DFT results

1. tetragonal Ca2Ag4Zn3Al (P-4m2), neutral Zn vacancy (V_Zn) (5-fold site), 30-atom cell: r²SCAN D(E) averaged from about 0.4 eV below to about 0.4 eV above EF 0.416 states/eV per atom
2. monoclinic Au2Zn2Al (P2/c): r²SCAN D(E) averaged from about 0.4 eV below to about 0.4 eV above EF 0.276 states/eV per atom
3. trigonal Ta2WSe4Te2 (P3m1), neutral Se vacancy (V_Se) (site 3 of 4), 36-atom cell: r2SCAN+rVV10 (remark: doubtful: the cells may differ in a second way, such as a distortion that only some of them made, so their differences needn't come from the stated change) D(E) averaged from about 0.4 eV below to about 0.4 eV above EF 0.409 states/eV per atom
4. Ni (Fm-3m), Be substituting for Ni, 1 in 27: PBEsol D(E) averaged from about 0.4 eV below to about 0.4 eV above EF 1.465 states/eV per atom, electron spin polarization in an energy window around EF -58.08 %, total magnetic moment per cell 14.64 Bohr magnetons, largest atomic spin magnetic moment 0.633 Bohr magnetons
5. orthorhombic Cu2O3 (copper sesquioxide) (Cmmm), Cd replacing Cu (Cd_Cu) (site 2 of 3), 1 in 12: r²SCAN D(E) averaged from about 0.4 eV below to about 0.4 eV above EF 0.432 states/eV per atom, electron spin polarization in an energy window around EF -17.68 %, total magnetic moment per cell 5.279 Bohr magnetons, largest atomic spin magnetic moment 0.474 Bohr magnetons
6. YCuSi (Pmmm), Ge substituting for Si, 1 in 8: HSE06 D(E) averaged from about 0.4 eV below to about 0.4 eV above EF 0.354 states/eV per atom
7. hexagonal Hf2Cr3Si (P63/mmc), La replacing Hf (La_Hf), 1 in 12: HSE06 D(E) averaged from about 0.4 eV below to about 0.4 eV above EF 0.616 states/eV per atom
8. NbW2MoSe8 (Cm), neutral Se vacancy (site 7 of 8), 24-atom cell: r2SCAN+D3(BJ) D(E) averaged from about 0.4 eV below to about 0.4 eV above EF 0.147 states/eV per atom
9. monoclinic CuAg2Ni3O6 (C2/m): r²SCAN D(E) averaged from about 0.4 eV below to about 0.4 eV above EF 0.335 states/eV per atom, electron spin polarization in an energy window around EF 96.47 %, largest atomic spin magnetic moment 1.005 Bohr magnetons, mixing energy relative to CuNiO2 and AgNiO2 in the R-3m structure 6.389 meV atom⁻¹
10. tetragonal La2H5 (I41/amd): HSE06 D(E) averaged from about 0.4 eV below to about 0.4 eV above EF 0.131 states/eV per atom
11. monoclinic Ge7C5 (Cm), Mn replacing Ge (Mn_Ge) (site 5 of 7), 1 in 21: PBEsol D(E) averaged from about 0.4 eV below to about 0.4 eV above EF 0.213 states/eV per atom, electron spin polarization in an energy window around EF -14.17 %, total magnetic moment per cell 1.526 Bohr magnetons, largest atomic spin magnetic moment 1.497 Bohr magnetons
12. orthorhombic VW3N4 (Pmm2), neutral N vacancy (Vac_N) (next to 2 V and 4 W), 32-atom cell: AM05 D(E) averaged from about 0.4 eV below to about 0.4 eV above EF 0.436 states/eV per atom
13. tetragonal Lu5ScAl2N (I4mm): PBEsol D(E) averaged from about 0.4 eV below to about 0.4 eV above EF 0.727 states/eV per atom, Voigt–Reuss–Hill shear modulus 52.57 GPa, Young's modulus (Voigt–Reuss–Hill average) 128.1 GPa, Γ-point frequency of the computational cell's topmost phonon branch 439.4 cm-1, mixing energy relative to Sc6Al2N and Lu6Al2N in the Fm-3m structure 4.273 meV atom⁻¹, Poisson's ratio (Hill) 0.218
14. tetragonal RuPtAl2 (P4/mmm): r²SCAN D(E) averaged from about 0.4 eV below to about 0.4 eV above EF 0.167 states/eV per atom
15. cubic V7Co (Im-3m), Mo replacing vanadium (Mo_V) (next to 8 V), 1 in 28: HSE06 D(E) averaged from about 0.4 eV below to about 0.4 eV above EF 0.852 states/eV per atom
16. tetragonal Ti2MoNi (P4/mmm): HSE06 D(E) averaged from about 0.4 eV below to about 0.4 eV above EF 0.633 states/eV per atom
17. NbRh3 (Pm-3m), Pt substituting for Rh, 16.7% Pt: LDA (remark: doubtful: the average over energy may be far from the value at the Fermi level itself, and can even change the other way) D(E) averaged from about 0.4 eV below to about 0.4 eV above EF 0.575 states/eV per atom
18. tetragonal TaVW4Mo2 (P-4m2): r2SCAN+SOC D(E) averaged from about 0.4 eV below to about 0.4 eV above EF 0.427 states/eV per atom
19. Ni3CuAl4 (Im-3m): HISS D(E) averaged from about 0.4 eV below to about 0.4 eV above EF 0.228 states/eV per atom
20. monoclinic Ag3Al (C2/m), Pb replacing Al (Pb_Al), 1 in 8: r²SCAN D(E) averaged from about 0.4 eV below to about 0.4 eV above EF 0.275 states/eV per atom
21. monoclinic Pt2Ni6Ge3Si5 (Pm), neutral Si vacancy (V_Si) (site 4 of 5), 32-atom cell: PBEsol D(E) averaged from about 0.4 eV below to about 0.4 eV above EF 0.323 states/eV per atom
22. tetragonal ordered Zr2Ga0.5Al0.5 (P4/mcc), neutral Ga vacancy (V_Ga), 24-atom cell: PBEsol D(E) averaged from about 0.4 eV below to about 0.4 eV above EF 1.109 states/eV per atom
23. monoclinic CoPdPt2Cu10 (Pm): LDA D(E) averaged from about 0.4 eV below to about 0.4 eV above EF 0.492 states/eV per atom, electron spin polarization in an energy window around EF -30.01 %, largest atomic spin magnetic moment 1.476 Bohr magnetons
24. WMo3P6As2 (Cm), neutral W-on-As antisite (next to 3 Mo and 1 P), 36-atom cell: PBEsol D(E) averaged from about 0.4 eV below to about 0.4 eV above EF 0.281 states/eV per atom